An ordered monolayer of the alcohol C12H26O (R-OH → RO* + ½ H2, R = dodecyl) on pristine Ru(0001) (1-molecule cell, 3.97 molecules/nm²) was studied in r2SCAN+rVV10 on rev-vdW-DF2 geometries (remark: not checked against measurements), where its monolayer formation energy per molecule from the uncoated substrate and the vapor (negative values favorable) equals -1.83 eV and its work function of the bare surface equals 5.17 eV.
A Cl atom (bonded to Si, and to Mo of the surface; one of 2 alike) of intact adsorbed Si(nPr)Cl3 on bare Mo(110) (coverage 0.89 per nm²) was studied in r2SCAN ΔSCF on r2SCAN+rVV10 geometries (remark: its lab check passed, but had no case like this; at best metastable, as a reacted form is lower), where its binding energy E_b of the chlorine 2p3/2 level with respect to the Fermi energy after calibration to one experimental line equals 200.67 eV.
Within DLPNO-CCSD(T)/CBS//B3LYP-D4 plus ωB97M-V/SMD solvation with no outer waters, the complexation equilibrium [RhCl4(H2O)2]⁻(aq) + Cl⁻(aq) ⇌ [RhCl5(H2O)]²⁻(aq) + H2O (remark: the same calculation in ωB97M-V/SMD missed its lab check; the method's mean absolute error on like measurements is 9.5 log units) is found to have a log10 of the stability constant at 25 °C of 3.6.
Within ωB97M-V//ωB97X-D3(BJ), the gas-phase dissociation Mn(MeCp)(CO)2⁺ → Mn(MeCp)(CO) + CO⁺ (remark: not checked against measurements) is found to have a dissociation energy at 0 K of 8.75 eV.
Within RPBE on rescaled rev-vdW-DF2 geometries, manganese replacing one host atom in the outermost plane of the tantalum (110) surface (remark: the same calculation in rev-vdW-DF2 missed its lab check on pure metals; a lower magnetic state may have been missed) is found to have a substitutional formation energy referenced to a free Mn atom and solid Ta of -3.16 eV.
the gas-phase reaction In(iBu)Cl2 → InCl2 + iBu was studied in r2SCAN-D4//PBE0-D3(BJ) (remark: not checked against measurements), where its bond-breaking enthalpy at 298 K equals 229.3 kJ/mol.
Within harmonic transition-state theory on rev-vdW-DF2, the reaction Rh(EtCp)(cod)* + O* → Rh(cyclo[CCH2CH2CHCHCH2CH2CH])(EtCp)* + OH* on Rh(211) (cod: 1,5-cyclooctadiene) (remark: this method missed its lab check on barriers; the barrier may be far too high, as the path may not begin at the reactant's lowest pose) is found to have a log10 k_fwd (s⁻¹ per site, unit coverages) at 200 °C of 4.8, a log10 k_fwd (s⁻¹ per site, unit coverages) at 300 °C of 6.1, a log10 k_fwd (s⁻¹ per site, unit coverages) at 400 °C of 7.0 and a log10 of the reverse reaction rate per site in s⁻¹ at unit coverages and 300 °C of 0.8.
Within DFT-PBEsol, antipolar o-ZrO2 (Pbca) with 6.25% Sr cation substitution compensated by 3.12% vacancies on the O sublattice (fully relaxed, single Zr30Sr2O62 SQS) (remark: not checked against measurements) is found to have a shortest axis of the pseudocubic unit cell of 5.058 Å, a length of the middle pseudocubic axis of 5.148 Å and a longest cell edge in the pseudocubic setting of 5.228 Å.